Calculations on V3MoGe8 (Immm) with MS2 (remark: doubtful: it includes the strain energy of another functional's geometry) yield an alloy formation enthalpy from the I4/mmm parent compounds MoGe₂ and VGe₂ of -2.059 meV atom⁻¹. With PET-OMAD-S (machine-learned potential), we obtain for Ge₄MoV (Cmmm) an alloy formation enthalpy from the I4/mmm parent compounds MoGe₂ and VGe₂ of 2.055 meV atom⁻¹.